{"compound": "m-zirconia", "system": "N_O-Hf_Zr associate, charge 0, spin 1/2, on the O site with 3 Zr at a mean 2.09 Å, about C1 symmetry, nucleus: O with 3 Zr at 2.05 to 2.15 Å, 2.83 Å from the atom with the most spin", "method": "r²SCAN on HSE06 geometries", "remark": "this charge is never the stable one; in a test radical the isotropic part was over 25% off the all-electron value", "a_iso(¹⁷O) [MHz]": -7.12, "¹⁷O anisotropic HFCC A_aniso (A∥ = A_iso + 2A_aniso) [MHz]": -4.83}